{"compound": "IrWO5", "space_group": "Amm2", "system": "Mo substituting for W, 1 in 4", "method": "GGA-PBE", "a [angstrom]": 3.784, "lattice constant b [angstrom]": 3.949, "lattice parameter c [angstrom]": 12.46, "mean dopant–neighbour distance over the 6 closest atoms [angstrom]": 1.954, "lattice volume change on a per-atom basis [%]": -0.087}
{"compound": "In5Ga2P7", "space_group": "No. 8", "system": "lead atom occupying an indium lattice site (Pb_{In}) (site 3 of 3), site fraction 1/10", "method": "GGA-PBEsol", "a [angstrom]": 7.092, "lattice constant b [angstrom]": 28.58, "lattice parameter c [angstrom]": 4.078, "mean dopant–neighbour distance over the 4 closest atoms [angstrom]": 2.690, "lattice volume change on a per-atom basis [%]": 1.702}
{"compound": "NiPt15", "space_group": "No. 229", "method": "r²SCAN", "a [angstrom]": 7.843}
{"compound": "Al2Te3", "space_group": "No. 146", "method": "r2SCAN+D3(BJ)", "a [angstrom]": 7.232, "lattice parameter c [angstrom]": 20.87}
{"compound": "In6Al2N7As", "space_group": "Cm", "method": "GGA-PBE", "a [angstrom]": 24.33, "lattice constant b [angstrom]": 3.515, "lattice parameter c [angstrom]": 6.169}
{"compound": "Hf2CoAuSn2", "space_group": "No. 160", "system": "nickel atom occupying a cobalt lattice site (Ni_{Co}), site fraction 1/4", "method": "GGA-PBEsol", "a [angstrom]": 4.391, "lattice parameter c [angstrom]": 21.52, "mean dopant–neighbour distance over the 8 closest atoms [angstrom]": 2.637, "lattice volume change on a per-atom basis [%]": 0.208}
{"compound": "w-InN", "system": "sulfur atom occupying a nitrogen lattice site (S_{N}), site fraction 1/18", "method": "GGA-PBE", "a [angstrom]": 3.617, "lattice parameter c [angstrom]": 5.866, "mean dopant–neighbour distance over the 4 closest atoms [angstrom]": 2.529, "lattice volume change on a per-atom basis [%]": 3.273}
{"compound": "4H(b)-TaSe2", "method": "PBE+D3(BJ)", "a [angstrom]": 3.432, "lattice parameter c [angstrom]": 24.55, "density [g/cm3]": 8.985, "mean nearest-neighbor separation [angstrom]": 2.595, "avg. interlayer spacing [angstrom]": 6.139, "lab value": "a = 3.46, c = 25.188 Å (4Hb); TaSe2 (α): density 8.6 g/cm³"}
{"compound": "Ba2ZrTiO6", "space_group": "Cm", "method": "GGA-PBEsol", "a [angstrom]": 8.104, "lattice constant b [angstrom]": 8.104, "lattice parameter c [angstrom]": 4.168}
{"compound": "CuCo2S4", "space_group": "No. 227", "method": "GGA-PBE", "a [angstrom]": 9.473, "lab value": "a = 9.472 Å (carrollite)"}
{"compound": "Rb4IrAuC4", "space_group": "No. 164", "method": "GGA-PBE", "a [angstrom]": 5.515, "lattice parameter c [angstrom]": 10.53, "density [g/cm3]": 4.663, "mean nearest-neighbor separation [angstrom]": 2.202, "minimum atomic pair distance r_min [angstrom]": 1.280}
{"compound": "In2GaP3", "space_group": "No. 156", "method": "GGA-PBEsol", "a [angstrom]": 4.053, "lattice parameter c [angstrom]": 9.962, "density [g/cm3]": 4.598, "mean nearest-neighbor separation [angstrom]": 2.447, "minimum atomic pair distance r_min [angstrom]": 2.352}
{"compound": "TaSi4C5", "space_group": "No. 44", "method": "GGA-PBEsol", "a [angstrom]": 3.108, "lattice constant b [angstrom]": 15.96, "lattice parameter c [angstrom]": 4.439}
{"compound": "NiCuAl2", "space_group": "P4/mmm", "system": "Pt substituting for Cu, 1 in 8", "method": "GGA-PBE", "a [angstrom]": 2.932, "lattice parameter c [angstrom]": 5.953, "mean dopant–neighbour distance over the 14 closest atoms [angstrom]": 2.768, "lattice volume change on a per-atom basis [%]": 0.880}
{"compound": "Ni3Si", "space_group": "R-3m", "system": "under +1.2% of biaxial strain in the (111) plane", "method": "GGA-PBEsol", "a [angstrom]": 4.953, "lattice parameter c [angstrom]": 5.949}
{"compound": "ZrTiSn2S8", "space_group": "No. 12", "method": "r²SCAN", "a [angstrom]": 12.50, "lattice constant b [angstrom]": 7.333, "lattice parameter c [angstrom]": 7.185}